r2SCAN ΔSCF on HSE06 geometries run on Al2O3 on 4H-SiC(0001), O atom (bonded to 3 Al at 1.80 to 1.87 Å; 2.6 Å from the defect's centre; 2.8 Å into the amorphous Al2O3 from the interface at the Si face (0001) of 4H-SiC) at interstitial H (charge -1; 2.8 Å into the amorphous Al2O3 from the interface at the Si face (0001) of 4H-SiC) in a stack (remark: atoms' shifts narrowly missed their lab check; one small model of the interface; includes a wider rearrangement of the stack; atoms move off their sites) finished: O 1s chemical shift from the average binding energy in the bulk-like region of the amorphous Al2O3 in the absence of the defect = -1.54 eV
HSE06 on r2SCAN geometries run on amorphous In-Ga-Zn-O (In:Ga:Zn = 1:3:6), In atom (neighbours O at 2.06, 2.14, 2.16, 2.18 and 2.25 Å; nearest metal Zn at 3.04 Å; 5.19 Å from the defect) at an O vacancy with one H 4.0 Å away (charge 0; as H on metal; the missing O was bonded to 1 Ga and 3 Zn; the metals nearest to the vacant site are Zn at 1.6 Å, Zn at 1.7 Å, Zn at 1.8 Å, Zn at 3.5 Å and Zn at 3.5 Å) (remark: not checked against measurements; a learned potential made the glass; this method's Ga and In couplings were 30 to 70% too small in two measured radicals; the isotropic part lacks core polarization; this form is never the stable one in HSE06) finished: a_iso(¹¹⁵In) = 36.8 MHz, ¹¹⁵In hyperfine interaction along the principal axis of weakest coupling = 34.8 MHz, second-strongest principal hyperfine coupling to the indium-115 nucleus = 35.2 MHz, ¹¹⁵In A-tensor principal value (largest by absolute value) = 40.5 MHz
r2SCAN+rVV10 run on β-Si3N4(10-10) with 4.5 NH2 and 4.5 NH per nm², after replacing 0.8 NH2 per nm² by F, 1.32 nm² cell finished: E_v of the slab's upper half relative to E_vac = -4.99 eV, lowest unoccupied eigenvalue of the upper half of the slab, aligned to the vacuum level = -0.73 eV
r²SCAN run on amorphous form of InGaZnO4, In atom (bonded to 5 O; to 6 O without the defect; 2.13 Å from the defect) at an O vacancy (charge +2; the missing O was bonded to 3 In; nearest metals In at 2.1 Å, In at 2.2 Å, In at 2.4 Å, Ga at 3.2 Å and In at 3.3 Å) (remark: not checked against measurements; a learned potential made the glass; without the cell's charged background, about 0.2 eV higher per unit of positive charge; with the core hole its sign may differ) finished: initial-state In 1s binding energy relative to the average for indium in the defect-free film = 0.37 eV, In 1s BE shift (initial state only, same atom, defective minus pristine) = 0.50 eV
HSE run on corundum (Al2O3), Ni(Al) defect, charge -1, spin 1, about C3 symmetry, nucleus: O with 4 Al at 1.83 to 2.01 Å, 4.2 Å from the atom with the most spin, mean of 3 alike finished: ¹⁷O hyperfine coupling (A_xx + A_yy + A_zz)/3 = -0.97 MHz, A_dip(¹⁷O) (A∥ = A_iso + 2A_dip) = -0.26 MHz, electric quadrupole interaction constant eQV_zz/h of O-17 = 2.29 MHz, η_EFG = 0.72, Voronoi spin population of the atom = 0.002 electrons, integrated p spin density inside the atomic PAW sphere = 0.001 electrons
DD-r2SCAN run on wurtzite ZnO (P63mc), Mo on Zn's site, net spin 1 μB at charge +3 and 2 μB at charge +2 (remark: such barriers missed their lab check, and real ones can be far lower) finished: Marcus barrier for electron capture in charge state +3 = 0.20 eV, classical barrier for hole capture at charge state +2 (configuration-coordinate diagram) = 0.03 eV, Marcus barrier height for hole trapping at the defect with charge +2 = 0.02 eV
RPBE on r2SCAN+rVV10 geometries run on one Mn atom on free-standing monolayer 1T-SnS2 with two S vacancies, one in each face and as close as they can be (remark: the same calculation in r2SCAN+rVV10 missed its lab check; a lower state that displaces an atom of the sheet isn't counted) finished: energy of the lowest-energy site referenced to the adatom on the pristine sheet = -0.46 eV
LAK on r2SCAN geometries run on amorphous form of Ga2O3, O atom (bonded to 3 Ga; 3.89 Å from the defect) at interstitial H (charge -1; as H on metal; nearest metals Ga at 1.7 Å, Ga at 1.9 Å, Ga at 2.8 Å, Ga at 3.2 Å and Ga at 3.3 Å) (remark: such values missed their lab check; a learned potential made the glass; usually not the lowest form at this charge) finished: ¹⁷O quadrupole coupling constant (C_Q) = 4.01 MHz
HSE06 on r2SCAN geometries run on amorphous In-Ga-Zn-O (In:Ga:Zn = 1:2:1), O atom (bonded to 1 In and 2 Ga; 3.06 Å from the defect) at interstitial H (charge -1; as H on metal; nearest metals Ga at 1.5 Å, Ga at 2.6 Å, Ga at 2.8 Å, Ga at 3.4 Å and Zn at 3.4 Å) (remark: such values missed their lab check; a learned potential made the glass; usually not the lowest form at this charge; includes a lasting rearrangement of the glass) finished: ¹⁷O quadrupole coupling constant (C_Q) = 5.33 MHz
r²SCAN run on amorphous In-Ga-Zn-O (In:Ga:Zn = 3:1:2), In atom (bonded to 4 O and 1 H; to 5 O without the defect; 1.92 Å from the defect) at interstitial H (charge -1; as H on metal; nearest metals Ga at 1.7 Å, In at 1.9 Å, In at 2.3 Å, Zn at 3.2 Å and Ga at 3.5 Å) (remark: not checked against measurements; a learned potential made the glass; usually not the lowest form at this charge; without the cell's charged background, about 0.2 eV higher per unit of positive charge; with the core hole its sign may differ) finished: initial-state In 1s binding energy relative to the average for indium in the defect-free film = 0.49 eV, In 1s BE shift (initial state only, same atom, defective minus pristine) = 0.09 eV
detailed balance with unit sticking on r2SCAN+rVV10//rev-vdW-DF2 run on AlH3/Pt(111) adsorption system (remark: the same calculation in rev-vdW-DF2 missed its lab check on binding energies) finished: log10 k_des (s⁻¹) at 200 °C = -27.7, log10 k_des (s⁻¹) at 300 °C = -20.1, log10 k_des (s⁻¹) at 400 °C = -14.7
r2SCAN+rVV10 run on rutile-phase TiO2 with 1 substitutional S on the O sublattice per 16-formula-unit supercell, stress-free, space group Fmm2 (remark: not checked against measurements; the rutile cell can't hold a distortion that may lower it) finished: calculated E_gap = 1.56 eV
optB86b-vdW on r2SCAN geometries run on IrO2 (P42/mnm), In on O's site (remark: not checked against measurements) finished: defect formation energy of dissolved In, chemical potentials set by bulk In and O2 = 6.19 eV
DD-PBE0 on HSE06 geometries run on wurtzite AlN (P63mc), Ga on Al's site next to Ti on Al's site, charge 0, spin 1/2, about C1 symmetry, nucleus: N with 2 Al at 1.87 Å, 1 Ga at 1.93 Å and 1 Ti at 2.05 Å, 2.05 Å from the atom with the most spin finished: ¹⁴N isotropic hyperfine coupling constant = -3.31 MHz, ¹⁴N anisotropic hyperfine constant b (A∥ = a + 2b) = 0.96 MHz, ¹⁴N NQCC = 1.00 MHz, Voronoi spin population of the atom = 0.024 electrons
PBEsol on HSE06 geometries run on ZrSiO4 (I41/amd), F on O's site next to a vacancy of Zr, charge 0, spin 1/2, about C1 symmetry, nucleus: O with 1 Si at 1.63 Å and 2 Zr at 2.13 to 2.29 Å, 2.84 Å from the atom with the most spin (remark: this charge is never the stable one; the sign means little, as η is near 1) finished: electric quadrupole interaction constant eQV_zz/h of O-17 = 2.49 MHz
r2SCAN on r2SCAN+rVV10 geometries run on Cu(111) (clean surface), C atom (bonded to 2 H and 2 C; one of 2 alike) of intact adsorbed BuPO3H2, at a coverage of 0.67/nm² finished: ground-state partial charge on C from Bader analysis = 0.04 e, Bader charge of C with the core hole (hole charge included) = -1.07 e, number of electrons gained by the adsorbate on core-hole formation from Bader analysis, which overestimates the charge transfer = 0.25, max–min spread in initial-state C 1s chemical shifts among like atoms = 0.31 eV
HSE06-D3(BJ)//r2SCAN+rVV10 run on clean GaAs(110) surface, etch step *AsH + HF(g) → F (on 1 Ga) + *AsH-H (HF splitting its H-F bond; once the site has reacted with 1 HF), cell area 1.35 nm² (remark: not checked against measurements) finished: energy of adsorption before reaction (negative = favourable) = -0.84 eV, ΔE_rxn from isolated reactants to product = 0.07 eV
HSE run on alpha-quartz GeO2, Li(Ge) defect, μ_i = μ_i(pure element) for every species (remark: not checked against measurements) finished: defect formation energy at mid-gap = 6.50 eV, most stable charge state with the Fermi level at midgap = -1 e, formation energy (charge +2, Fermi level at VBM) = 1.90 eV, formation energy (charge +1, Fermi level at VBM) = 4.12 eV, formation energy (charge 0, Fermi level at VBM) = 6.66 eV, formation energy (charge -1, Fermi level at VBM) = 9.29 eV
collision-limit rate theory on PBE0-D3(BJ)//ωB97X-D3(BJ) run on gas-phase ligand exchange between HfH2I2 and BH3 to form HfH3I and BH2I (remark: not checked against measurements; no saddle was found, and the real rate may be far lower; one step's saddle wasn't found in DFT; the pair may be trapped as a complex) finished: upper bound on log10(k_∞/cm³ molecule⁻¹ s⁻¹) at 100 °C = -26.5, upper bound on log10(k_∞/cm³ molecule⁻¹ s⁻¹) at 200 °C = -22.6, upper bound on log10(k_∞/cm³ molecule⁻¹ s⁻¹) at 300 °C = -20.1, upper bound on log10(k_∞/cm³ molecule⁻¹ s⁻¹) at 400 °C = -18.4
harmonic transition-state theory on RPBE//rev-vdW-DF2 run on CH3CH2I* → CH3CHI* + H* step on the (111) facet of Ir precovered with 1.9 hfac per nm², 1.61 nm² cell, hfac: hexafluoroacetylacetonate finished: log₁₀(k_−1/s⁻¹), reverse step, per site with θ = 1 for each reacting adsorbate, T = 300 °C = 9.0
r2SCAN+rVV10 with HSE06 band edges run on Ge4SeS3 (P-1, no. 2), Bi(S) defect, ordered alloy, Wyckoff position 2i, CN = 3 (Ge), d_avg = 2.43 Å, Δμ = 0 relative to the pure elements (remark: not checked against measurements) finished: defect formation energy at mid-gap = 1.97 eV, most stable charge state with the Fermi level at midgap = -1 e
r²SCAN run on ZnSe (F-43m, no. 216), Cu_i at the 30° Se-core Shockley partial, b = 1/6⟨112⟩, ξ ∥ ⟨110⟩, slip plane (111), lowest-energy core configuration found, one defect every 16.0 Å along the line (remark: this method missed its lab check in Si; includes the potential of a charged line, which depends on the cell) finished: defect–dislocation binding energy for q = +1, positive for attraction = 1.57 eV
r²SCAN run on V_Al near the Si3N4/Al0.25Ga0.75N interface on the polar faces of Al0.25Ga0.75N, 3.2 Å into the Al0.25Ga0.75N from interface 1, the metal face, (0001), of Al0.25Ga0.75N against Si3N4, site bonded to 4 N (remark: one site in one model; shallow levels aren't counted; a nearby site is lower; a lower state of another sort isn't counted; the defect moves or rebonds away from this site) finished: thermodynamically stable charge state for E_F at the Al0.25Ga0.75N valence band maximum = 0.00 e, equilibrium charge state with E_F at the conduction band edge of Al0.25Ga0.75N = -3 e
rev-vdW-DF2 run on bare anatase TiO2(101), band of the Mo-O stretch of O bonded to Mo and Ti (one mode per cell) at the reacting site before the step MoO2Cl* → MoO2* + Cl* (earlier: MoO2Cl2 dissociates at its bond to Cl), 1.2 nm² surface cell (remark: such values missed their lab check in r2SCAN+rVV10) finished: vibrational frequency in the harmonic approximation = 856 cm^-1
RPBE//r2SCAN+rVV10 run on (2×1) oxygen-covered W(110) surface at half-monolayer coverage in threefold sites, reaction MeOH → OMe* + H* (dissociative adsorption), 1.13 nm² supercell (remark: not checked against measurements) finished: ΔE_ads before reaction (negative if bound) = -0.09 eV, energy of reaction, from isolated reactants to product = 0.04 eV, reaction energy for the lowest-energy site found, from separated reactants to product = -1.01 eV
HSE06 on r2SCAN geometries run on LiNbO3 (R3c, no. 161), structure type LiNbO3, equal biaxial tensile strain parallel to (11-20), stress-free along the normal (remark: past the first instability in r2SCAN; on a coarse k-mesh that may miss the band edges) finished: band-gap energy at the highest point of the r2SCAN stress–strain curve = 4.60 eV
LC-ωPBE-D3(BJ)/SMD//B3LYP-D4 run on H2F3⁻-induced Si–O scission of Si(NH2)(OH)2-OSiH3 (SiON cluster model) in water, 3 additional explicit H₂O, etchant at 1 mol L⁻¹, associative reaction path (remark: this method missed its lab check; the change with temperature is unreliable; probably overstates the barrier, as another protonated group would leave first) finished: lg(k/s⁻¹) per bond from Eyring theory at 80 °C and c(etchant) = 1 mol/L = 6.3
harmonic transition-state theory on optB88-vdW//rev-vdW-DF2 run on loss of one F atom from adsorbed RuF5 to the Al/Ru-terminated RuAl(110) surface, leaving RuF4* and F* (remark: the same calculation in rev-vdW-DF2 missed its lab check on barriers; it probably has a faster way to split; further bonds break past the saddle) finished: decadic logarithm of the forward rate coefficient in s⁻¹ at 200 °C = 12.7, decadic logarithm of the forward rate coefficient in s⁻¹ at 300 °C = 12.9, decadic logarithm of the forward rate coefficient in s⁻¹ at 400 °C = 13.0, log₁₀(k_−1/s⁻¹), reverse step, per site with θ = 1 for each reacting adsorbate, T = 300 °C = 3.3, log10 γ at 300 °C, γ = reaction probability per gas-surface collision = 0.0
DD-PBE0 on HSE06 geometries run on 4H-SiC (P63mc), C on Si's site next to C on Si's site, 4H polytype, charge +1, spin 1/2, on the quasi-cubic site of Si and the quasi-cubic site of Si, about C1 symmetry, nucleus: C with 1 C at 1.56 Å and 2 Si at 1.90 to 1.91 Å, with the most spin finished: isotropic ¹³C hyperfine coupling constant = 86.6 MHz, dipolar ¹³C hyperfine coupling constant T (A∥ = a_iso + 2T) = 61.0 MHz, Voronoi spin population of the atom = 0.664 electrons
optB88-vdW on rev-vdW-DF2 geometries run on unmodified palladium (111), ordered monolayer of the phosphonic acid C12H27O3P (R-PO(OH)2 → RPO3H* + ½ H2, R = dodecyl), molecular coverage 3.81 nm⁻², 1 per periodic cell (remark: not checked against measurements; r2SCAN+rVV10's magnetism here may be an artefact) finished: SAM formation energy per molecule vs the unfunctionalized surface and gas-phase precursor (negative if exothermic) = -2.50 eV
TASK run on Hf-site In near the a-HfO2/a-In2O3 interface, within a-HfO2, 2.2 Å beyond interface 1, first shell of 6 O (remark: one site in one model; involves a charge at which the stack's own anions bond to each other; the same calculation in HSE06 missed its lab check) finished: (+1/-1) charge transition level above the a-In2O3 VBM = 0.51 eV
rev-vdW-DF2 run on reaction Si2H6* → 2 SiH3* on Si-terminated CoSi2(111) precovered with 3.4 (EtCp) per nm², supercell area of 1.49 nm² (remark: this method missed its lab check on clean surfaces' barriers; the layer has a lower arrangement that the search missed; DFT didn't follow the whole path; the clean surface's cell may differ in width) finished: ΔΔE_TS (covered − clean, each vs. gas phase) = 1.29 eV